Calculated properties

At the r²SCAN level, a F-for-O substitution (next to 3 Mg and 3 Zn) in Zn3MgO4 (space group P2_1/m, no. 11) (1 in 16) shows an a of 5.256 angstrom, a lattice parameter b of 3.034 angstrom, a unit-cell parameter c of 10.05 angstrom, a mean distance between the dopant and its 6 nearest neighbours of 2.250 angstrom and a ΔV/V (per-atom volumes) of 2.601 %.
At the r²SCAN level, a substitutional Ge atom in BC8 Si (1 in 64) shows an a of 6.651 angstrom, a mean distance between the dopant and its 4 nearest neighbours of 2.418 angstrom and a ΔV/V (per-atom volumes) of 0.196 %.